Hf₂TiSnC₄ in P3m1, #156 by GGA-PBEsol => lowest zone-centre optic mode frequency (negative when imaginary) 66.00 1/cm
Nb₆PtGa in Pm3̄, #200 by HSE => average DOS within approximately ±0.2 eV of the Fermi level 1.134 states/eV per atom
Ac₄N₂Te₃ in C2/m, #12 by r²SCANh => calculated smallest valence-to-conduction band gap at the same k-point 1.949 eV
Ga₂S₂Te in I4₁md, #109 by HSE => volume 26 Å³/atom
V₄SiC₂S in P6̄m2, #187 by PET-OMat-S (machine-learned potential) => second-order elastic constant C44 148.3 GPa, Poisson's ratio (Voigt–Reuss–Hill average) 0.239, longitudinal wave velocity of the polycrystalline aggregate 8.067 km s⁻¹, shear sound speed (polycrystalline) 4.723 km s⁻¹, Debye temperature derived from elastic moduli 694.0 K
rutile vanadium(IV) oxide in P4₂/mnm, #136, +2% uniaxial strain along [110] by PBEsol+SOC => average DOS within approximately ±0.2 eV of the Fermi level 0.529 states/eV per atom, maximum site-projected spin moment 1.061 μ_B, maximum magnitude of the site-projected orbital moment 0.024 μ_B
OsOCl₂ in Immm, #71 by HSE06+D3(BJ) => volume 18 Å³/atom
kesterite CuAgZnSnS₄ by DFT-LDA => volume 20 Å³/atom